## AuCu6In in P-6m2
r²SCAN results
enthalpy of formation: -0.02 eV/atom

## Ag6Al2Zn3 in R-3m
r²SCAN results
abs. cross section per particle volume (small sphere in water, 400–700 nm): 12 μm²/μm³
abs. cross section per particle volume (small sphere in water, 700–1350 nm): 2.0 μm²/μm³

## Rb2CdNp3O12 in C2/c
HSE results
computed Eg (direct): 2.94 eV

## C2CsO2 in C2/m
r²SCAN results
n-type DOS effective mass: 9.8 m_0
effective density of states at the conduction band edge at 300 K: 7.8e+20 cm^-3
spacing of the two lowest CBs: 0.01 eV
effective mass (holes): 6.2 m_0
DOS effective mass m*_DOS (holes): 10 m_0
effective valence band density of states (300 K): 8.4e+20 cm^-3

## CaLa3N in Pm-3m
r2SCAN+rVV10 results
abs. cross section per particle volume (small sphere in water, 400–700 nm): 29 μm²/μm³
abs. cross section per particle volume (small sphere in water, 700–1350 nm): 7.1 μm²/μm³

## InNbZr6 in Pm-3
r²SCAN results
minimum Zr–Zr interatomic distance: 2.79 angstrom
NN Zr–Nb separation: 3.14 angstrom
NN Zr–In separation: 3.15 angstrom

## Mg3Rh5 in Cmmm
r²SCAN results
G-modulus: 58.8 GPa
elastic modulus: 156 GPa
Poisson's ratio ν: 0.33
density ρ: 8.41 g/cm3
modulus of hydrostatic compression: 153 GPa
universal anisotropy: 1.6

## ScZr6Co2 in Immm
r²SCAN results
CIELAB lightness: 80
CIELAB a*: -1
CIELAB b*: 1
metric chroma C*ab: 1

## Ge4Ir3PdY2 in P-4m2
r²SCAN results
enthalpy of formation: -0.82 eV/atom

## ZrTaIr2 in Pmma
r²SCAN results
unscreened Drude ħω_p: 4.48 eV
lowest of the three principal unscreened plasma energies: 3.78 eV
ħω of the lowest plasmon: 14.10 eV
percentage of solar radiation absorbed by an opaque slab: 43 %
luminous transmittance T_lum for a 10 nm thin film: 19 %
bandwidth of hyperbolic dispersion: 0.00 eV

## CeK4S8U3 in R-3m
HSE results
computed energy gap: 0.38 eV

## F6HHgRb2 in C2/m
HSE results
computed Eg (direct): 2.40 eV
computed fundamental gap including spin–orbit effects: 2.34 eV